Computed values

Compound & Space group & Case & Functional & Remark & Average electron effective mass [m0] \\
\hline
monoclinic In4GaScN6 & Cm & - & optB88-vdW & - & 0.14 \\
tetragonal GeSiO4 & P-421m & external pressure of 2.5 GPa & PBEsol & - & 0.35 \\
orthorhombic Al3AsSb2 & Imm2 & - & PBE & doubtful & 0.10 \\
trigonal K3AgCr2O8 & P-3m1 & +3.38% shear deformation between [0001] and [1-100] & PBE & doubtful & 6.67 \\